DFT results

compound  space group  theory  net magnetic moment [μB per atom]
N₂S₅Cl₈O₄  P1  r2SCAN+D4  0.00
Mn₃Se₄  Cmmm  r2SCAN meta-GGA  1.86
CoFeP₂  P2₁/c  r2SCAN meta-GGA  0.00
YAgPb  P-62m  r2SCAN meta-GGA  0.00